Computed values

With PBE0-D3(BJ), we obtain for the gas-phase reaction La(OiPr)3 → La(OiPr)2 + OiPr an initial-state La-O bond length for the ligand that is lost of 2.142 Å, a total Mayer-Wiberg bond order to the leaving ligand of 1.01, a reciprocal of the compliance constant of the bond that breaks of 228 N/m, an atoms-in-molecules (AIM) charge on the leaving ligand in the reactant of -0.71 e and a vertical electronic dissociation energy (unrelaxed fragments) of 454 kJ/mol.